We ran r2SCAN+rVV10 on Co2NiPt (space group No. 123) and found that its V/N is 11.9 Å^3/atom.